Crystal, Space group, System, Theory, Remark, Result
FrMnBr3, P63/mmc, "(10-10) surface, 19.8 Å film", DFT-HSE06, not the ground state, calculated E_gap 3.98 eV
intermetallic MgSc3In2, -, "(110)-cut slab, ca. 8 Å thick, outermost indium exchanged for thallium", DFT-PBEsol, -, WF 3.98 eV